crystal; space group; functional; theoretical density [g/cc]; cohesive energy of the solid [eV atom⁻¹]
Zn2MnAs2; Pmm2, #25; r2SCAN+rVV10; 5.58; 2.84
Ta2VO6; P42/mnm; DFT (PBE); 8.03; 7.12